Simulation summary

| crystal | space group | case | theory | remark | result |
|---|---|---|---|---|---|
| GeSi3 | C2/m | Ga substituting for Ge, 1 in 8 | PBEsol | doubtful | average nearest-neighbor distance at the 4-coordinate dopant site 2.414 Å |
| SnSi5C6 | P3m1 | Ga-on-Si substitution (site 3 of 5), 5% Ga doping | PBE | doubtful | average nearest-neighbor distance at the 4-coordinate dopant site 2.049 Å |
| CuAlSi2O6 | C2/c | Hg-on-Al substitution, substitution level 1/4 | PBEsol | - | average nearest-neighbor distance at the 4-coordinate dopant site 2.296 Å; volume change per atom -5.587 % |
| magnesium cadmium zinc oxide (Mg2CdZn2O5) | R3m | Fe-on-Zn substitution (site 2 of 2), 25% Fe doping | r2SCAN | doubtful: the k-mesh, or the interpolation on it, may be too coarse | average nearest-neighbor distance at the 4-coordinate dopant site 1.986 Å |
| Si3C | R-3m | S-on-C substitution, substitution level 1/8 | r2SCAN | doubtful: the cell, or its vacuum, may be too small for this result | average nearest-neighbor distance at the 4-coordinate dopant site 2.525 Å |
| ordered Ge0.2Si0.8C | I-4 | Ga-on-Ge substitution, substitution level 1/4 | PBEsol | doubtful | average nearest-neighbor distance at the 4-coordinate dopant site 2.035 Å |
| Si3CO8 | C2 | In-on-Si substitution (site 2 of 2), substitution level 1/12 | PBEsol | - | average nearest-neighbor distance at the 4-coordinate dopant site 2.049 Å; volume change per atom 3.739 % |
| VSiC2 | P3m1 | Bi-on-vanadium substitution (site 2 of 2), 25% Bi doping | r2SCAN | - | average nearest-neighbor distance at the 4-coordinate dopant site 2.439 Å; volume change per atom 14.44 % |
| CuAlAsI | I212121 | S substituting for As, 25% S | PBE | - | average nearest-neighbor distance at the 4-coordinate dopant site 2.334 Å; volume change per atom 0.635 % |
| ordered Sn0.5Si0.5C | I-42d | Ga-on-Sn substitution, substitution level 1/8 | PBE | doubtful | average nearest-neighbor distance at the 4-coordinate dopant site 2.118 Å |
| GeO2 | C2 | Ag-on-Ge substitution (site 2 of 3), substitution level 1/8 | PBE | - | average nearest-neighbor distance at the 4-coordinate dopant site 1.994 Å; volume change per atom -5.544 % |
| Al2NP | R3m | O-on-N substitution, substitution level 1/7 | r2SCAN | doubtful: the result may have an error that comes from the set-up or the analysis | average nearest-neighbor distance at the 4-coordinate dopant site 2.185 Å |
| TiSiO4 | F-43m | Sb-on-Ti substitution, substitution level 1/4 | PBEsol | - | average nearest-neighbor distance at the 4-coordinate dopant site 1.978 Å |
| titanium hafnium oxide (TiHf2O6) | C222 | Ag-on-Hf substitution, 12.5% Ag doping | PBEsol | - | average nearest-neighbor distance at the 4-coordinate dopant site 1.923 Å; volume change per atom -7.192 % |
| ordered In0.5Ga0.5S | P-6m2 | Zn-on-Ga substitution, substitution level 1/8 | PBE+D3(BJ) | doubtful | average nearest-neighbor distance at the 4-coordinate dopant site 2.378 Å |
| Cd3S2Se | P3m1 | Ga-on-Cd substitution (site 5 of 6), substitution level 1/18 | PBE | doubtful | average nearest-neighbor distance at the 4-coordinate dopant site 2.546 Å |
| HfZrSi2O8 | I-4m2 | Ge-on-Si substitution (site 2 of 2), substitution level 1/6 | PBEsol | doubtful | average nearest-neighbor distance at the 4-coordinate dopant site 1.747 Å |
| In3Al2P3As2 | R3m | Te-on-As substitution (next to 1 Al and 3 In), 25% Te doping | PBEsol | - | average nearest-neighbor distance at the 4-coordinate dopant site 2.841 Å; volume change per atom 0.687 % |
| MoSi2C3 | P3m1 | Sb-on-Si substitution (site 1 of 2), 25% Sb doping | PBE | - | average nearest-neighbor distance at the 4-coordinate dopant site 2.404 Å; volume change per atom 19.03 % |
| SnSi3C4 | P-43m | Ga substituting for Si, 1 in 12 | PBEsol | doubtful | average nearest-neighbor distance at the 4-coordinate dopant site 2.044 Å |
| LaSi2NbO8 | I-4m2 | Ge-on-Si substitution (site 1 of 2), substitution level 1/8 | PBEsol | doubtful | average nearest-neighbor distance at the 4-coordinate dopant site 1.748 Å |
| Cd6S3SeTe2 | P3m1 | Au-on-Cd substitution (site 3 of 6), substitution level 1/18 | PBEsol | doubtful | average nearest-neighbor distance at the 4-coordinate dopant site 2.557 Å |
| Al4AsN3 | P-43m | Si-on-N substitution, substitution level 1/12 | PBE | - | average nearest-neighbor distance at the 4-coordinate dopant site 2.533 Å; volume change per atom 1.509 % |
| HfNCl | - | Nb-on-Hf substitution in a sheet, substitution level 1/8 | PBE | doubtful | average nearest-neighbor distance at the 4-coordinate dopant site 2.041 Å |